| Crystal | System | Method | Remark | Result |
|---|---|---|---|---|
| CHCCH(ads) on CoSi$_{2}$(111) with Si termination | - | RPBE//rev-vdW-DF2 | the same calculation in rev-vdW-DF2 missed its lab check | formation energy with CH$_{4}$(g) and H$_{2}$(g) as reference states 5.12 eV |
| amorphous InGaZnO$_{4}$ cooled from the melt at 3 K/ps | Ga atom (bonded to 4 O; 3.44 Å from the defect) at interstitial H (charge +1; as a hydroxyl; nearest metals Ga at 2.3 Å, In at 2.5 Å, In at 2.8 Å, In at 3.1 Å and Zn at 3.2 Å) | LAK on r2SCAN geometries | such values missed their lab check; a learned potential made the glass; the sign means little, as η is near 1 | ⁷¹Ga NMR quadrupolar coupling parameter C_Q -22.1 MHz |
| orthorhombic tantalum(V) nitride | substitutional aluminum on the tantalum site, on the 8f site with 6 N neighbours at a mean 2.09 Å | HSE06 | - | transition level (-2/+2) above E$_{v}$ 1.14 eV; transition level (-2/+2) below E$_{c}$ 1.13 eV |
| gas-phase oxidative addition WCp2 + SiH4 → WH(SiH3)Cp2 | - | PW6B95-D3(BJ)//ωB97X-D3(BJ) | the same calculation in ωB97M-V missed its lab check on transition metals' reaction enthalpies; strong spin-orbit coupling is left out | reaction enthalpy ΔH$_{r}$ (298 K) -196.8 kJ mol⁻¹ |
| H-containing amorphous SiOCN (11 at.% H, simulated as Si$_{40}$O$_{40}$N$_{18}$C$_{10}$H$_{14}$) | one NO molecule, at one cell's bottleneck, centred 1.88 Å from the nearest atom of the undisturbed glass, closest contact N to H 2.02 Å | r2SCAN on r2SCAN+rVV10 geometries | not checked against measurements; the glass is a bond-switching model; the search can miss sites where the gas takes an electron or reacts; the gas only turns or shifts at the saddle | energy barrier for permeation from the gas phase to the highest saddle point on the most favourable path through the glass 0.24 eV; diffusion energy barrier ΔE$_{diff}$ (top of the easiest pathway through the glass, with the lowest-energy site as zero) 0.39 eV |
| aqueous cleavage of the Si-O bond of Si(CH=CH2)(OH)2-OSiH3 (a cluster model of a low-k film or a silane's monolayer) by OH⁻ | 3 further explicit waters, etchant at 1 mol/L, associative path | PBE0-D3(BJ)/SMD//B3LYP-D4 | this method missed its lab check | free energy of activation ΔG$_{act}$ (25 °C, max. rise from reactants or any prior minimum) 60.9 kJ mol⁻¹; log10 k (Eyring, per bond, k in s⁻¹, 25 °C, 1 M etchant) 2.1 |
| Ru(0001) + 4.0 Cl/nm² (adsorbed on the bare surface) | removal of one surface atom as RuCl3(g), 0.76 nm² cell | RPBE//r2SCAN+rVV10 | not checked against measurements; an upper bound | lowest-energy removal cost among the sites examined, any ligands taken off the surface 6.99 eV |
| amorphous phase of In-Ga-Zn-O with 2:1:1 cation stoichiometry | O atom (bonded to 4 In; 3.71 Å from the defect) at interstitial H (charge +1; as a hydroxyl; nearest metals In at 2.6 Å, In at 2.8 Å, In at 2.8 Å, In at 3.0 Å and Ga at 3.1 Å) | HSE06 on r2SCAN geometries | such values missed their lab check; a learned potential made the glass | electric quadrupole coupling constant C_Q of the O-17 nucleus 3.61 MHz |